First-principles data

r2SCAN meta-GGA gives monoclinic Sr2Zn(BO3)2 [C2/m] a Zn NQCC (absolute value) of 19.3 MHz, a highest zero-field quadrupole resonance frequency of the Zn nuclei of 5.71 MHz, a principal EFG component Vzz at the B site of 2.67 ×10²¹ V/m², a quadrupole asymmetry parameter for boron of 0.09, a B NQCC (absolute value) of 2.62 MHz and a highest zero-field quadrupole resonance frequency of the B nuclei of 1.31 MHz.

r2SCAN+rVV10 gives orthorhombic NaRe2O2Cl6 [Immm] a Re NQCC (absolute value) of 2785 MHz, a highest zero-field quadrupole resonance frequency of the Re nuclei of 832 MHz, a principal EFG component Vzz at the O site of 0.46 ×10²¹ V/m², a quadrupole asymmetry parameter for oxygen of 0.62, an O NQCC (absolute value) of 0.286 MHz and a highest zero-field quadrupole resonance frequency of the O nuclei of 0.080 MHz.